Calculated properties

According to r2SCAN+U+rVV10, Tl₂V₃Br₈ [C2/m] has an average Bader volume of Tl of 33.2 Å3, an average Bader volume of V of 12.3 Å3 and an average Bader volume of Br of 34.9 Å3.

At the r2SCAN meta-GGA level, Y₄CTe₂S [P2/m] shows an average Bader volume of Y of 15.9 Å3, an average Bader volume of C of 23.2 Å3, an average Bader volume of Te of 38.1 Å3 and an average Bader volume of S of 27.7 Å3.

According to r2SCAN+rVV10, ordered Ba₀.₅Ca₀.₅AgSb [P-3m1] has an average Bader volume of Ba of 28.5 Å3, an average Bader volume of Ca of 14.4 Å3, an average Bader volume of Ag of 25.1 Å3 and an average Bader volume of Sb of 37.1 Å3.

At the r2SCAN+rVV10 level, C16H28Cu4I4N4O2S2 [P-1] shows an average Bader volume of N of 14.9 Å3, an average Bader volume of H of 6.3 Å3, an average Bader volume of Cu of 14.1 Å3, an average Bader volume of C of 8.6 Å3, an average Bader volume of O of 16.7 Å3 and an average Bader volume of S of 17.8 Å3.

According to r2SCAN meta-GGA, FeRhP6 [C2/m] has an average Bader volume of Fe of 10.3 Å3, an average Bader volume of Rh of 15.6 Å3 and an average Bader volume of P of 16.1 Å3.

According to r2SCAN+rVV10, Rb2La2CeS6 [C2/m] has an average Bader volume of Rb of 29.3 Å3, an average Bader volume of La of 21.6 Å3, an average Bader volume of Ce of 18.7 Å3 and an average Bader volume of S of 35.8 Å3.

At the r2SCAN meta-GGA level, alpha-Ge shows an average Bader volume of Ge of 22.8 Å3.

According to r2SCAN meta-GGA, AlTaO4 [C2/m] has an average Bader volume of Al of 3.2 Å3, an average Bader volume of Ta of 9.6 Å3 and an average Bader volume of O of 14.2 Å3.

At the r2SCAN+rVV10 level, Y₆Si₂SbTe₃ [C2/m] shows an average Bader volume of Y of 16.7 Å3, an average Bader volume of Si of 36.0 Å3, an average Bader volume of Sb of 40.3 Å3 and an average Bader volume of Te of 41.1 Å3.

According to r2SCAN meta-GGA, LiSrPdP₂ [I-4m2] has an average Bader volume of Li of 3.3 Å3, an average Bader volume of Sr of 17.4 Å3, an average Bader volume of Pd of 20.8 Å3 and an average Bader volume of P of 23.2 Å3.

According to r2SCAN+rVV10, CsTbS2 [P63/mmc] has an average Bader volume of Cs of 34.9 Å3, an average Bader volume of Tb of 16.4 Å3 and an average Bader volume of S of 31.9 Å3.

According to r2SCAN meta-GGA, K₂NaBrF₂ [P4/mmm] has an average Bader volume of K of 20.1 Å3, an average Bader volume of Na of 8.4 Å3, an average Bader volume of Br of 45.5 Å3 and an average Bader volume of F of 16.6 Å3.

According to r2SCAN meta-GGA, LaSc2Pd9 [P4/mmm] has an average Bader volume of La of 17.8 Å3, an average Bader volume of Sc of 10.0 Å3 and an average Bader volume of Pd of 18.0 Å3.

At the r2SCAN meta-GGA level, ScS [P6₃/mmc] shows an average Bader volume of Sc of 10.9 Å3 and an average Bader volume of S of 25.2 Å3.

At the r2SCAN meta-GGA level, alpha-CeS₂ shows an average Bader volume of Ce of 19.3 Å3 and an average Bader volume of S of 24.1 Å3.

According to r2SCAN meta-GGA, Pd₈B₂Sb [C2/m] has an average Bader volume of Pd of 15.3 Å3, an average Bader volume of B of 7.5 Å3 and an average Bader volume of Sb of 17.0 Å3.

According to r2SCAN+rVV10, SrYBi₂ [R-3m] has an average Bader volume of Sr of 21.3 Å3, an average Bader volume of Y of 17.9 Å3 and an average Bader volume of Bi of 50.0 Å3.

According to r2SCAN meta-GGA, HfNb2Re3 [P4/mmm] has an average Bader volume of Hf of 12.5 Å3, an average Bader volume of Nb of 12.8 Å3 and an average Bader volume of Re of 20.5 Å3.

At the r2SCAN meta-GGA level, YbAu4 [I4/m] shows an average Bader volume of Yb of 13.8 Å3 and an average Bader volume of Au of 20.4 Å3.

According to r2SCAN meta-GGA, ordered Mg₀.₅Zn₀.₅Ni [I4/mmm] has an average Bader volume of Mg of 5.0 Å3, an average Bader volume of Ni of 15.6 Å3 and an average Bader volume of Zn of 13.5 Å3.

According to r2SCAN meta-GGA, CaRu₂Al₁₀ [Cmcm] has an average Bader volume of Ca of 13.2 Å3, an average Bader volume of Ru of 37.8 Å3 and an average Bader volume of Al of 12.2 Å3.

At the r2SCAN+U level, Ca₄MnO₅ [I4/m] shows an average Bader volume of Ca of 11.3 Å3, an average Bader volume of Mn of 11.1 Å3 and an average Bader volume of O of 15.1 Å3.

At the r2SCAN meta-GGA level, NbNi₄In [Cmcm] shows an average Bader volume of Nb of 12.9 Å3, an average Bader volume of Ni of 12.6 Å3 and an average Bader volume of In of 18.4 Å3.

At the r2SCAN meta-GGA level, SrZrPt2 [P4/mmm] shows an average Bader volume of Sr of 18.5 Å3, an average Bader volume of Zr of 12.9 Å3 and an average Bader volume of Pt of 27.9 Å3.